Computed values

Compound & Symmetry & Method & Remark & Formation energy [eV per atom] & experimental value \\
\hline
trigonal Co$_2$VW$_2$Si$_4$ & P3m1, No. 156 & SCAN & doubtful: it includes the strain energy of another functional's geometry & -0.04 & - \\
hexagonal CrMoW$_2$N$_4$ & P$\bar{6}$2m, No. 189 & DFT-r2SCAN & doubtful & -0.37 & - \\
rhombohedral Ge$_6$PbTe$_8$ & R$\bar{3}$, No. 148 & rev-vdW-DF2 & - & -0.02 & - \\
Cd6 S1 Se4 Te1 & C2/m & DFT-r2SCAN & - & -0.60 & - \\
ilmenite TiCdO$_3$ & - & DFT-r2SCAN & - & -2.57 & formation enthalpy = -1186.6 kJ/mol, or -2.4597 eV/atom (hexagonal, 298 K) \\
Au4 B4 S1 Se6 Te1 & P1 & DFT-r2SCAN & - & -0.01 & - \\
hexagonal CuLaP & P6$_3$/mmc, No. 194 & DFT-PBEsol & - & -1.05 & - \\
TiVO3 & R3c & DFT-PBEsol & not the ground state; doubtful & -2.71 & - \\
tetragonal MgB$_2$S$_4$ & I4/m, No. 87 & DFT-HSE06 & - & -0.69 & - \\
Cu2AlBO4 & I-4 & TPSS & doubtful: it includes the strain energy of another functional's geometry & -1.71 & - \\
tetragonal CuNi$_6$Os & P4/mmm, No. 123 & MACE-MPA-0 (machine-learned potential) & - & 0.06 & - \\
tetragonal Ga$_2$Ni$_{12}$MoTa & I4/mmm, No. 139 & MACE-MPA-0 (machine-learned potential) & - & -0.28 & - \\